{"formula": "PrTeCl(001) slab", "sg": "P4/nmm", "case": "Te-terminated, with Pr beneath, from the bulk band edges", "xc": "r2SCAN+rVV10", "remark": "4f levels left out", "E_vac − E_CBM [eV]": 5.12}
{"formula": "ZnAl₄O₇(201) slab", "sg": "C2/c", "case": "Al-terminated, with O, Al and 2 O beneath, from the bulk band edges", "xc": "DFT-r2SCAN", "E_vac − E_CBM [eV]": 2.88}
{"formula": "Y₂O₂(CN₂)", "sg": "P-3m1", "case": "(0001)-oriented surface, O-terminated, with Y beneath, from the bulk band edges", "xc": "DFT-HSE06", "E_vac − E_CBM [eV]": 1.58}
{"formula": "Rb2ZnH4", "sg": "Pnma", "case": "(100) surface, ending in Rb over H, from the bulk band edges", "xc": "DFT-r2SCAN", "E_vac − E_CBM [eV]": -0.66}